La-doped ZnO (P63mc, 2.78% of Zn sites substituted, 1.2×10²¹ cm⁻³), periodic array of neutral dopants, at the undoped r2SCAN lattice, no spin-orbit coupling; DFT-r2SCAN (remark: the same calculation in HSE06 missed its lab check); Fermi level position with respect to the valence band edge (EF − Ev): 2.469 eV; optical band gap widening: 1.373 eV; electron conductivity effective mass: 0.473 m_0; unscreened plasma energy ħω_p: 1.85 eV
heavily sulfur-doped InAs (F-43m, 1.1×10²¹ dopant atoms/cm³ on 6.25% of the arsenic sites), periodic array of neutral dopants, at the undoped r2SCAN+rVV10 lattice, no spin-orbit coupling; LAK on r²SCAN geometries (remark: the same calculation in HSE06 missed its lab check; the sampled k-points may miss some valleys); Fermi level position with respect to the valence band edge (EF − Ev): 1.820 eV; optical band gap widening: 1.338 eV; electron conductivity effective mass: 0.271 m_0; unscreened plasma energy ħω_p: 2.38 eV
Ge-doped InGaZnO4 (R3m, 6.25% of In sites, 7.7×10²⁰ cm⁻³), crystal with Ga and Zn in separate layers, periodic array of neutral dopants, at the undoped r2SCAN lattice, no spin-orbit coupling; TASK on r²SCAN geometries (remark: the same calculation in HSE06 missed its lab check); Fermi level position with respect to the valence band edge (EF − Ev): 3.447 eV; optical band gap widening: 0.779 eV; electron conductivity effective mass: 0.407 m_0; unscreened plasma energy ħω_p: 1.61 eV
Sc-doped ZnO (P63mc, 6.25% of Zn sites substituted, 2.6×10²¹ cm⁻³), periodic array of neutral dopants, at the undoped r2SCAN lattice, no spin-orbit coupling; LAK on r²SCAN geometries (remark: the same calculation in HSE06 missed its lab check); Fermi level position with respect to the valence band edge (EF − Ev): 3.190 eV; optical band gap widening: 1.954 eV; electron conductivity effective mass: 0.586 m_0; unscreened plasma energy ħω_p: 2.49 eV
SiGe (F-43m) at a substitutional Sb doping level of 8.7×10²⁰ cm⁻³ (Si-site dopant fraction x = 3.7%), ordered alloy, periodic array of neutral dopants, at the undoped r2SCAN lattice, no spin-orbit coupling; TASK on r²SCAN geometries (remark: the same calculation in HSE06 missed its lab check); Fermi level position with respect to the valence band edge (EF − Ev): 1.336 eV; electron conductivity effective mass: 0.364 m_0; unscreened plasma energy ħω_p: 1.81 eV
H-doped SnO2 (P42/mnm, 3.12% of O sites substituted, 1.7×10²¹ cm⁻³), periodic array of neutral dopants, at the undoped r2SCAN lattice, no spin-orbit coupling; DFT-r2SCAN (remark: the same calculation in HSE06 missed its lab check; the Fermi level is uncertain); Fermi level position with respect to the valence band edge (EF − Ev): 3.255 eV; optical band gap widening: 1.705 eV
crystalline InGaZnO4 (R3m) at a substitutional Ta doping level of 3.1×10²¹/cm³ (Ga-site fraction 25%), crystal with Ga and Zn in separate layers, periodic array of neutral dopants, at the undoped r2SCAN lattice, no spin-orbit coupling; HSE06 on r²SCAN geometries (remark: this method missed its lab check; dopant states pin the Fermi level, so the carrier count is an estimate); Fermi level position with respect to the valence band edge (EF − Ev): 5.103 eV; optical band gap widening: 2.112 eV
cubic SiC (3C, F-43m) with 3.7% of the silicon atoms replaced by bismuth (1.8×10²¹ cm⁻³), periodic array of neutral dopants, at the undoped r2SCAN lattice, no spin-orbit coupling; HSE06 on r²SCAN geometries (remark: this method missed its lab check); Fermi level position with respect to the valence band edge (EF − Ev): 2.883 eV; electron conductivity effective mass: 0.374 m_0; unscreened plasma energy ħω_p: 2.57 eV
3C-SiC (F-43m) with As on 0.926% of the Si sites (4.5×10²⁰ cm⁻³), periodic array of neutral dopants, at the undoped r2SCAN lattice, no spin-orbit coupling; LAK on r²SCAN geometries (remark: the same calculation in HSE06 missed its lab check); Fermi level position with respect to the valence band edge (EF − Ev): 2.407 eV; electron conductivity effective mass: 0.337 m_0; unscreened plasma energy ħω_p: 1.35 eV
β-Ga2O3 (C2/m) with Hf on 1.67% of the Ga sites (6.3×10²⁰ cm⁻³), periodic array of neutral dopants, site beside 6 O, at the undoped r2SCAN lattice, no spin-orbit coupling; TASK on r²SCAN geometries (remark: the same calculation in HSE06 missed its lab check); Fermi level position with respect to the valence band edge (EF − Ev): 4.853 eV; optical band gap widening: 0.801 eV; electron conductivity effective mass: 0.410 m_0; unscreened plasma energy ħω_p: 1.46 eV
Si (Fd-3m) with As on 0.781% of the Si sites (3.9×10²⁰ cm⁻³), periodic array of neutral dopants, at the undoped r2SCAN lattice, no spin-orbit coupling; HSE06 on r²SCAN geometries (remark: this method missed its lab check); Fermi level position with respect to the valence band edge (EF − Ev): 1.279 eV; electron conductivity effective mass: 0.337 m_0; unscreened plasma energy ħω_p: 1.26 eV
3C-SiC:Sb (F-43m, 1.56% of Si sites, [Sb] = 7.6×10²⁰ cm⁻³), periodic array of neutral dopants, at the undoped r2SCAN lattice, no spin-orbit coupling; DFT-r2SCAN (remark: the same calculation in HSE06 missed its lab check); Fermi level position with respect to the valence band edge (EF − Ev): 2.123 eV; electron conductivity effective mass: 0.345 m_0; unscreened plasma energy ħω_p: 1.74 eV
In2O3 (Ia-3) doped with fluorine to 9.5×10²⁰ cm⁻³ (2.08% of the oxygen sites), periodic array of neutral dopants, at the undoped r2SCAN lattice, no spin-orbit coupling; LAK on r²SCAN geometries (remark: the same calculation in HSE06 missed its lab check); Fermi level position with respect to the valence band edge (EF − Ev): 3.031 eV; optical band gap widening: 1.130 eV; electron conductivity effective mass: 0.394 m_0; unscreened plasma energy ħω_p: 1.83 eV
SiGe (F-43m) at a substitutional Bi doping level of 8.7×10²⁰ cm⁻³ (Si-site dopant fraction x = 3.7%), ordered alloy, periodic array of neutral dopants, at the undoped r2SCAN lattice, no spin-orbit coupling; TASK on r²SCAN geometries (remark: the same calculation in HSE06 missed its lab check; the Fermi level is uncertain); Fermi level position with respect to the valence band edge (EF − Ev): 1.300 eV
Si3Ge (P-4m2) with Sb on 0.694% of the Si sites (2.5×10²⁰ cm⁻³), ordered alloy, periodic array of neutral dopants, site beside 2 Si and 2 Ge, at the undoped r2SCAN lattice, site symmetry mm2, no spin-orbit coupling; TASK on r²SCAN geometries (remark: the same calculation in HSE06 missed its lab check; another form is close in energy, and other methods may prefer it; the sampled k-points may miss some valleys); Fermi level position with respect to the valence band edge (EF − Ev): 1.033 eV; electron conductivity effective mass: 0.443 m_0; unscreened plasma energy ħω_p: 0.884 eV
ZnO (P63mc) with Nb on 2.08% of the Zn sites (8.8×10²⁰ cm⁻³), periodic array of neutral dopants, at the undoped r2SCAN lattice, site symmetry m, no spin-orbit coupling; LAK on r²SCAN geometries (remark: the same calculation in HSE06 missed its lab check; another form is close in energy, and other methods may prefer it; the Fermi level is uncertain); Fermi level position with respect to the valence band edge (EF − Ev): 2.871 eV; optical band gap widening: 1.585 eV
SnO2 (P42/mnm) doped on the Sn site at an atomic ratio Nb/(Nb + Sn) = 3.12% (8.6×10²⁰ cm⁻³), periodic array of neutral dopants, at the undoped r2SCAN lattice, no spin-orbit coupling; TASK on r²SCAN geometries (remark: the same calculation in HSE06 missed its lab check; dopant states pin the Fermi level, so the carrier count is an estimate); Fermi level position with respect to the valence band edge (EF − Ev): 3.223 eV; optical band gap widening: 0.644 eV
F-doped ZnO (P63mc, 6.25% of O sites substituted, 2.6×10²¹ cm⁻³), periodic array of neutral dopants, at the undoped r2SCAN lattice, no spin-orbit coupling; HSE06 on r²SCAN geometries (remark: this method missed its lab check); Fermi level position with respect to the valence band edge (EF − Ev): 3.922 eV; optical band gap widening: 1.646 eV; electron conductivity effective mass: 0.539 m_0; unscreened plasma energy ħω_p: 2.60 eV
silicon-doped P6₃mc ZnO with 2.08% substitution on the zinc sublattice (8.8×10²⁰ dopant atoms/cm³), periodic array of neutral dopants, at the undoped r2SCAN lattice, no spin-orbit coupling; LAK on r²SCAN geometries (remark: the same calculation in HSE06 missed its lab check); Fermi level position with respect to the valence band edge (EF − Ev): 2.828 eV; optical band gap widening: 1.544 eV; electron conductivity effective mass: 0.526 m_0; unscreened plasma energy ħω_p: 2.15 eV
ZnO (P63mc) with Si on 1.39% of the Zn sites (5.9×10²⁰ cm⁻³), periodic array of neutral dopants, at the undoped r2SCAN lattice, no spin-orbit coupling; TASK on r²SCAN geometries (remark: the same calculation in HSE06 missed its lab check); Fermi level position with respect to the valence band edge (EF − Ev): 3.121 eV; optical band gap widening: 1.197 eV; electron conductivity effective mass: 0.461 m_0; unscreened plasma energy ħω_p: 1.88 eV
Ge (Fd-3m) with Sb on 1.56% of the Ge sites (6.8×10²⁰ cm⁻³), periodic array of neutral dopants, at the undoped r2SCAN lattice, no spin-orbit coupling, conduction band edge taken at L; DFT-r2SCAN (remark: the same calculation in HSE06 missed its lab check; the sampled k-points may miss some valleys); Fermi level position with respect to the valence band edge (EF − Ev): 0.856 eV; optical band gap widening: 0.502 eV; electron conductivity effective mass: 0.167 m_0; unscreened plasma energy ħω_p: 2.37 eV
InP (F-43m) with Te on 6.25% of the P sites (1.2×10²¹ cm⁻³), periodic array of neutral dopants, at the undoped r2SCAN+rVV10 lattice, no spin-orbit coupling; TASK on r²SCAN geometries (remark: the same calculation in HSE06 missed its lab check; the sampled k-points may miss some valleys); Fermi level position with respect to the valence band edge (EF − Ev): 2.651 eV; optical band gap widening: 0.951 eV; electron conductivity effective mass: 0.304 m_0; unscreened plasma energy ħω_p: 2.36 eV
InGaZnO4 (R3m) with Nb on 6.25% of the Ga sites (7.7×10²⁰ cm⁻³), crystal with Ga and Zn in separate layers, periodic array of neutral dopants, at the undoped r2SCAN lattice, site symmetry m, no spin-orbit coupling; TASK on r²SCAN geometries (remark: the same calculation in HSE06 missed its lab check; another form is close in energy, and other methods may prefer it); Fermi level position with respect to the valence band edge (EF − Ev): 3.602 eV; optical band gap widening: 0.932 eV; electron conductivity effective mass: 0.409 m_0; unscreened plasma energy ħω_p: 1.61 eV
Ge (Fd-3m) with Sb on 0.781% of the Ge sites (3.4×10²⁰ cm⁻³), periodic array of neutral dopants, at the undoped r2SCAN lattice, no spin-orbit coupling, conduction band edge taken at L; DFT-r2SCAN (remark: the same calculation in HSE06 missed its lab check; the sampled k-points may miss some valleys); Fermi level position with respect to the valence band edge (EF − Ev): 0.735 eV; optical band gap widening: 0.369 eV; electron conductivity effective mass: 0.146 m_0; unscreened plasma energy ħω_p: 1.80 eV